DFT-r2SCAN predicts that La3Rh4Ga4 (space group I-43m) has a mean La Bader volume of 23.4 Å3, a mean Rh Bader volume of 21.1 Å3 and a mean Ga Bader volume of 18.3 Å3.
DFT-r2SCAN predicts that Y2MnPdC (space group P4/mmm) has a mean Y Bader volume of 15.4 Å3, a mean Mn Bader volume of 16.4 Å3, a mean Pd Bader volume of 31.4 Å3 and a mean C Bader volume of 15.1 Å3.
r2SCAN+U gives InGaNpCl6 (space group P42nm) a mean In Bader volume of 31.4 Å3, a mean Ga Bader volume of 25.2 Å3, a mean Np Bader volume of 18.6 Å3 and a mean Cl Bader volume of 35.3 Å3.
DFT-r2SCAN gives Y2Pt2Al3 (space group C2/m) a mean Y Bader volume of 15.9 Å3, a mean Pt Bader volume of 34.3 Å3 and a mean Al Bader volume of 12.0 Å3.
DFT-r2SCAN predicts that Hf2NiSn (space group P21/m) has a mean Hf Bader volume of 15.7 Å3, a mean Ni Bader volume of 19.5 Å3 and a mean Sn Bader volume of 26.8 Å3.
r2SCAN+U gives NdCu3Ru4O12 (space group Im-3) a mean Nd Bader volume of 14.6 Å3, a mean Cu Bader volume of 9.9 Å3, a mean Ru Bader volume of 10.6 Å3 and a mean O Bader volume of 10.2 Å3.
r2SCAN+rVV10 predicts that C14H11ClN2O4S (space group P2_1) has a mean C Bader volume of 10.0 Å3, a mean H Bader volume of 4.8 Å3, a mean O Bader volume of 17.6 Å3, a mean N Bader volume of 14.8 Å3, a mean S Bader volume of 5.5 Å3 and a mean Cl Bader volume of 28.7 Å3.
DFT-r2SCAN predicts that Hf4NbC4 (space group I4/m) has a mean Hf Bader volume of 12.6 Å3, a mean Nb Bader volume of 17.0 Å3 and a mean C Bader volume of 13.7 Å3.
r2SCAN+rVV10 gives Cs2RaI4 (space group C2/m) a mean Cs Bader volume of 41.7 Å3, a mean Ra Bader volume of 34.1 Å3 and a mean I Bader volume of 59.7 Å3.
DFT-r2SCAN gives Mg5InAl (space group P4/mmm) a mean Mg Bader volume of 12.4 Å3, a mean In Bader volume of 48.4 Å3 and a mean Al Bader volume of 51.7 Å3.
DFT-r2SCAN gives Dy2Mn12P7 (space group P-6) a mean Dy Bader volume of 15.1 Å3, a mean Mn Bader volume of 11.4 Å3 and a mean P Bader volume of 18.3 Å3.
r2SCAN+U+rVV10 predicts that KNa2VBr6 (space group R3) has a mean K Bader volume of 21.2 Å3, a mean Na Bader volume of 9.7 Å3, a mean V Bader volume of 10.4 Å3 and a mean Br Bader volume of 40.5 Å3.
r2SCAN+U gives Fe2Mo3O8 (space group Cmc2_1) a mean Fe Bader volume of 10.5 Å3, a mean Mo Bader volume of 9.9 Å3 and a mean O Bader volume of 12.0 Å3.
DFT-r2SCAN gives YMgCu2 (space group Amm2) a mean Y Bader volume of 17.0 Å3, a mean Mg Bader volume of 8.1 Å3 and a mean Cu Bader volume of 26.0 Å3.
DFT-r2SCAN predicts that Au3ZnAl (space group Cmcm) has a mean Au Bader volume of 21.0 Å3, a mean Zn Bader volume of 10.9 Å3 and a mean Al Bader volume of 6.6 Å3.
DFT-r2SCAN gives Sr2AgAu (space group P2_1/m) a mean Sr Bader volume of 22.2 Å3, a mean Ag Bader volume of 37.0 Å3 and a mean Au Bader volume of 40.2 Å3.
DFT-r2SCAN predicts that naldrettite (Pd2Sb) has a mean Pd Bader volume of 17.3 Å3 and a mean Sb Bader volume of 18.2 Å3.
DFT-r2SCAN predicts that Cu4Zn3 (space group R-3) has a mean Cu Bader volume of 12.4 Å3 and a mean Zn Bader volume of 12.1 Å3.
r2SCAN+U predicts that CuSeO4 (space group C2/c) has a mean Cu Bader volume of 12.2 Å3, a mean Se Bader volume of 7.8 Å3 and a mean O Bader volume of 16.0 Å3.
r2SCAN+U predicts that CrSbPoO6 (space group P-31c) has a mean Cr Bader volume of 7.7 Å3, a mean Sb Bader volume of 8.9 Å3, a mean Po Bader volume of 15.7 Å3 and a mean O Bader volume of 13.1 Å3.
DFT-r2SCAN gives AlGe (space group Cmc2_1) a mean Al Bader volume of 9.6 Å3 and a mean Ge Bader volume of 33.5 Å3.
DFT-r2SCAN gives LiSr4B3N6 (space group Im-3m) a mean Li Bader volume of 3.5 Å3, a mean Sr Bader volume of 17.4 Å3, a mean B Bader volume of 3.7 Å3 and a mean N Bader volume of 20.4 Å3.
DFT-r2SCAN gives Ta2RuPt (space group I4/mmm) a mean Ta Bader volume of 13.5 Å3, a mean Ru Bader volume of 17.2 Å3 and a mean Pt Bader volume of 19.5 Å3.
r2SCAN+rVV10 predicts that SrLaAsTe (space group R3m) has a mean Sr Bader volume of 20.3 Å3, a mean La Bader volume of 23.5 Å3, a mean As Bader volume of 40.9 Å3 and a mean Te Bader volume of 47.5 Å3.